Calculations on interstitial Nb in fergusonite LaNbO4 (C2/c) (in the growth that favours it most) with r2SCAN with HSE06 band edges yield a ΔHf (EF = E_VBM + Eg/2) of -0.16 eV.

Calculations on the 193Ir Mössbauer spectrum of InIrBr6 (C2) with r2SCAN+rVV10 yield an iridium quadrupole splitting Δ of -0.23 mm/s, a main component Vzz of the EFG tensor at Ir of -1.37 ×10²¹ V/m² and a η of the EFG at Ir of 0.78.

With r2SCAN with HSE06 band edges, we obtain for a vacant Y site in orthorhombic LaYO3 a no. of unpaired electrons for defect charge -2 of 1.

Calculations on Y3NiRh2 (P-3m1) with r²SCAN yield a universal elastic anisotropy (AU) of 0.04.

Calculations on SrIrAs (I4_1md) with r²SCAN yield a main component Vzz of the EFG tensor at Ir of 19.2 ×10²¹ V/m² and a η of the EFG at Ir of 0.92.

Calculations on the 193Ir Mössbauer spectrum of Ca2Ni3IrGe4 (P-4m2) with r²SCAN yield an iridium quadrupole splitting Δ of -0.09 mm/s, a main component Vzz of the EFG tensor at Ir of -0.58 ×10²¹ V/m² and a η of the EFG at Ir of 0.00.

Calculations on CaNiN (P4/mmm) with r²SCAN yield a 3d orbital population per Ni atom (occupied states) of 8.6, a mean energy of the filled nickel 3d states measured from the valence band edge of -2.23 eV, a 2p orbital population per N atom (occupied states) of 4.6 and a mean energy of the filled nitrogen 2p states measured from the valence band edge of -4.06 eV.

Calculations on F incorporated on the Te sublattice in Cu2MgSnTe4 (I-42m) with HSE (remark: further charges may be stable) yield a transition level ε(+1/-1) measured from the VBM of 0.38 eV and a transition level ε(+1/-1) measured down from the CBM of 0.55 eV.

With r²SCAN, we obtain for a complex of an O interstitial and W incorporated on the Hf sublattice in monoclinic HfO2 a metastable transition level ε(+1/0) measured from the VBM of 0.74 eV.

With r²SCAN, we obtain for MgBeS2 (Cm) an index of refraction (polarization at polar angle 55° from z, azimuth 0° from x) of 2.082 and an index of refraction (polarization at polar angle 35° from z, azimuth 180° from x) of 2.089.

Calculations on Zr2MnPt (P4/mmm) with r²SCAN yield a main component Vzz of the EFG tensor at Pt of -18.1 ×10²¹ V/m² and a η of the EFG at Pt of 0.00.

With r2SCAN+rVV10, we obtain for the 197Au Mössbauer spectrum of Sr2AuGaP (P2_1/m) a gold quadrupole splitting Δ of 5.35 mm/s, a main component Vzz of the EFG tensor at Au of 48.0 ×10²¹ V/m² and a η of the EFG at Au of 0.56.

Calculations on amorphous Fe68B12Ni12C8 with r²SCAN (remark: a learned potential made the glass) yield a Young's modulus of elasticity of 140.241 GPa.

Calculations on the 197Au Mössbauer spectrum of BaAu2SiTe4 (I222) with r2SCAN+rVV10 yield a gold quadrupole splitting Δ of -3.82 mm/s, a main component Vzz of the EFG tensor at Au of -35.9 ×10²¹ V/m² and a η of the EFG at Au of 0.15.

Calculations on Ta4Fe5Zn (P4/mmm) with r2SCAN+SOC yield a magnetocrystalline anisotropy constant of -1.42 MJ/m³ and a magnetic anisotropy ΔE of -0.25 meV per magnetic atom.

With r²SCAN, we obtain for ZnGa2SeS3 (P1) a Zn RMS displacement per axis at 298 K of 0.107 Å, a Ga RMS displacement per axis at 298 K of 0.095 Å, a Se RMS displacement per axis at 298 K of 0.094 Å and a S RMS displacement per axis at 298 K of 0.096 Å.